[HSE06] Sn_Si substitutional defect at the C54 TiSi2(311)/Si(111) interface, 1.3×10¹⁴ per cm² (remark: the contact is strongly strained; an idealized interface; the same calculation in r2SCAN failed its lab check): segregation energy (from the interior of Si) = -0.48 eV, segregation energy (from the interior of C54-TiSi2) = -0.82 eV, partition energy (inside C54-TiSi2 less inside Si) = 0.34 eV
[r2SCAN+rVV10] tetragonal ZnGeAs2(110)/cubic ZnSe(110) junction: work of separation = 1.26 J/m², shortest distance across = 2.39 Å, interface dipole = 0.00 eV